gallium monophosphide (GaP), Hg at the Ga position (Hg_Ga), charge 0, spin 1/2, about Cs symmetry, nucleus: P with 3 Ga at 2.32 to 2.35 Å and 1 Hg at 2.48 Å, 4.05 Å from the atom with the most spin, mean of 2 alike
functional: hybrid DFT (HSE06)
remark: probably depends on the cell's size; sensitive to the k-mesh; the isotropic part lacks core polarization
principal ³¹P hyperfine value (smallest in size): -12.2 MHz
principal ³¹P hyperfine value (middle in size): -13.5 MHz
principal ³¹P hyperfine value (largest in size): 57.6 MHz